| Compound | Method | Remark | Thermochemical threshold E$_{th}$(0 K) [eV] |
|---|---|---|---|
| S⁻ + ZrS⁺ ion-pair channel of gas-phase ZrS$_2$ under electron impact | CCSD(T)//ωB97X-D3(BJ) | not checked against measurements | 9.99 |